First-principles data

When a neutral tellurium-site vacancy (site 3 of 6) in triclinic Sc2Te3 in P-1, triclinic (40-atom cell, Sc-rich) is calculated with MACE-MPA-0 (machine-learned potential), the E_form is 0.12 eV.
When the (11-20) surface of Ti2GaC MAX phase in P63/mmc (4.6 Å film) is calculated with r2SCAN, the density of states within about 0.2 eV of the Fermi energy is 0.676 states/eV per atom.
When substitutional germanium on the gallium site (12-fold site) in tetragonal ZrIrGa5 in P4/mmm, tetragonal (1 in 20) is calculated with HISS, the density of states within about 0.4 eV of the Fermi energy is 0.294 states/eV per atom.
When orthorhombic Pt5Pd4 in Immm, orthorhombic is calculated with PET-MAD-S 1.6 (machine-learned potential), the enthalpy of formation is -0.05 eV per atom.
We ran LC-ωPBE on monoclinic CuIrS2 in P21/m, monoclinic (remark: doubtful) and found that its calculated maximum bandgap in the neighbourhood of the Fermi energy is 6.924 eV and its calculated gap between the highest occupied and lowest unoccupied levels is 6.924 eV.
We ran r2SCAN on the (110) surface of tetragonal SrMg3La2 in P4/mmm, tetragonal (11.3 Å film) and found that its density of states within about 0.2 eV of the Fermi energy is 1.030 states/eV per atom.
When a neutral vanadium-site vacancy in orthorhombic VW2Si6 in C222, orthorhombic (36-atom cell) is calculated with LDA, the density of states within about 0.4 eV of the Fermi energy is 0.300 states/eV per atom.
When the (100) surface of K5HBr4 in I4/mmm (9.2 Å film) is calculated with optB88-vdW (remark: doubtful: it includes the strain energy of another functional's geometry), the surface formation energy is 0.36 J/m².
We ran r²SCAN+rVV10 on monoclinic ordered W0.25Mo0.75S0.5Te1.5 in Cm, monoclinic and found that its lattice parameter a is 28.54 angstrom, its b-axis length is 3.440 angstrom and its c-axis lattice parameter is 5.952 angstrom.
We ran optPBE-vdW on substitutional platinum on the palladium site (next to 8 Pd and 4 Ta) in tetragonal TaPd6Bi in P4/mmm, tetragonal (1 in 24) and found that its density of states within about 0.4 eV of the Fermi energy is 0.574 states/eV per atom.
When a neutral lanthanum-site vacancy in rhombohedral La2ZnPtO6 in R-3, rhombohedral (30-atom cell) is calculated with r²SCAN+rVV10, the total spin moment per cell is 3 Bohr magnetons and the largest local spin magnetic moment μ_spin is 0.548 Bohr magnetons.
When monoclinic SrPd in P21/m, monoclinic is calculated with PBEsol (remark: doubtful: it relaxed to a cell whose proportions differ from the given one's by over 8%), the volume is 26.2 Å^3/atom.
When monoclinic VHf2Se4S2 in C2/m, monoclinic is calculated with r²SCAN+rVV10, the near-E_F spin polarization is 70.51 %, the largest local spin magnetic moment μ_spin is 1.371 Bohr magnetons and the excess enthalpy over a mechanical mixture of P-31m VHf2Se6 and P-31m VHf2S6 is 1.192 meV/atom.
When a neutral Si vacancy (site 1 of 8) in Sn3Ge3Si8 in P1 (42-atom cell, from the pure elements) is calculated with vdW-DF-cx (remark: doubtful: it includes the strain energy of another functional's geometry), the E_form is 2.57 eV.
When the (11-20) surface of rhombohedral GeSi8C in R3m, rhombohedral (3.7 Å film) is calculated with optB88-vdW (remark: doubtful: it includes the strain energy of another functional's geometry), the surface formation energy is 0.94 J/m².
We ran HSE06 on the (100) surface of tetragonal SrCd2Ge2 in I4/mmm, tetragonal (4.5 Å film) and found that its density of states within about 0.2 eV of the Fermi energy is 0.290 states/eV per atom.
When a sheet of monoclinic NbPtS2Se2 in Pm, monoclinic (3 layers) is calculated with HSE06+D3(BJ), the density of states within about 0.2 eV of the Fermi energy is 0.393 states/eV per atom.
We ran LDA on the (010) surface of monoclinic ordered CdS0.2Te0.8 in Cm, monoclinic (6.8 Å film) and found that its conduction band minimum below the vacuum level is 4.14 eV.
We ran r2SCAN on a neutral In vacancy in RaIn2P2 in P63/mmc (30-atom cell) and found that its average outward displacement of the defect's nearest neighbors is 0.079 angstrom and its largest displacement of a host atom is 0.241 angstrom.
We ran HSE06 on substitutional lutetium on the yttrium site (site 2 of 2) in rhombohedral SrY4Se5 in R-3m, rhombohedral (25% Lu) and found that its density of states within about 0.4 eV of the Fermi energy is 0.346 states/eV per atom.
We ran HSE06 on the (100) surface of orthorhombic Mg2ScSn3 in Cmmm, orthorhombic (9.0 Å film) and found that its workfunction is 3.89 eV.
When substitutional scandium on the tantalum site in orthorhombic Ta2O5 in Cmmm, orthorhombic (1 in 12) is calculated with r2SCAN, the lattice parameter a is 3.854 angstrom, the b-axis length is 13.06 angstrom, the c-axis lattice parameter is 3.879 angstrom, the average distance from the dopant site to its 6 nearest neighbors is 2.076 angstrom and the change in cell volume per atom is 1.172 %.
When a neutral B interstitial in Yb4Os7Ge6 in Im-3m (34-atom cell, from the pure elements) is calculated with r2SCAN (remark: doubtful), the E_form is 1.00 eV.
When a sheet of rhombohedral NbBSe in R-3m, rhombohedral (1 layer) is calculated with MS-PBEl (remark: doubtful), the workfunction is 4.86 eV.
We ran r2SCAN on monoclinic CdHg2C3N6 in C2/m, monoclinic (remark: doubtful: two programs disagree under PBEsol) and found that its calculated E_gap is 1.27 eV.
When Nb8Pt in I4/mmm is calculated with HSE06 (remark: doubtful: it includes the strain energy of another functional's geometry), the enthalpy of formation is -0.24 eV per atom.
We ran HSE06 on the (010) surface of Bi3SbTe6 in P21/m (6.5 Å film) (remark: doubtful: the run may have ended in a false, metastable or unconverged electronic or spin state) and found that its calculated E_gap is 0.00 eV.
When a sheet of monoclinic ordered W0.8Mo0.2S1.4Se0.6 in Cm, monoclinic (1 layer) is calculated with r²SCAN+D3(BJ), the mean nearest-neighbor separation is 2.426 angstrom, the thickness between the outermost atoms is 3.457 angstrom, the lattice parameter a is 3.211 angstrom and the b-axis length is 27.75 angstrom.
When a neutral niobium antisite on the hafnium site in orthorhombic Hf2TiNbSi8 in C222, orthorhombic (36-atom cell, from the pure elements) is calculated with r2SCAN, the E_form is -0.18 eV.
When monoclinic CrFe2Pd8 in C2/m, monoclinic is calculated with PBEsol (remark: not the ground state; without LO-TO splitting), the highest-frequency Γ mode without LO–TO splitting is 226 cm-1.
When monoclinic Ir3Al4 in C2/m, monoclinic is calculated with PBEsol, the volume is 14.8 Å^3/atom.
We ran SOGGA on the (100) surface of monoclinic La3NiCu3 in C2/m, monoclinic (10.0 Å film) and found that its workfunction is 3.04 eV.